crystal & space group & system & theory & remark & vacuum work function [eV] \\
\hline
orthorhombic Cr$_2$V(010) surface & Cmcm & thickness t = 12.2 Å & DFT-LDA & - & 4.7 \\
RhTa$_4$ & - & (110)-oriented film, around 10 Å thick, {310} surface in the parent cubic setting, substitutional V on the outermost Ta sites & TASK & doubtful & 3.6 \\
tetragonal Bi$_2$U(100) surface & P4/nmm & thickness t = 8.8 Å & DFT (PBEsol) & not the ground state; doubtful: the cells may differ in a second way, such as a distortion that only some of them made, so their differences needn't come from the stated change & 4.4 \\
InGaTe & P3m1 & (11-20) surface, 10.4 Å film & HSE12 & doubtful: this k-mesh is coarse for a metal & 3.9 \\